- BiSeCl (bismuth selenide chloride) (Pnma): r²SCAN+rVV10 formation energy -0.8 eV atom⁻¹
- ordered Ge0.5Si0.5Cl2 (Amm2): r²SCAN+rVV10 formation energy -1.0 eV atom⁻¹
- Na2Nb2Si3O12 (P2_13): r2SCAN average volume per atom 14 Å³/atom
- BaPt2Al2 (I4/mmm): r2SCAN intrinsic resistivity at 300 K 15 μΩ cm
- LiTiIr2 (I4/mmm): r2SCAN average volume per atom 13 Å³/atom
- Cs2RbAlCl6 (Fm-3m): r2SCAN calculated minimum direct band gap 5.46 eV
- Bi2O2S (bismuth oxysulphide) (Pnnm): r²SCAN+rVV10 hole effective mass in the heaviest direction 19.62 mₑ, energy separation between the highest and second-highest valence bands at the VBM k-point 0.04 eV, minimum CB to CB+1 separation ΔE_min around the CBM 0.62 eV, minimum splitting between the top two valence bands near the VBM 0.00 eV, larger of the average electron and hole effective masses 1.04 mₑ
- Mg4SbBr5 (C2/m): r²SCAN+rVV10 formation energy -1.3 eV atom⁻¹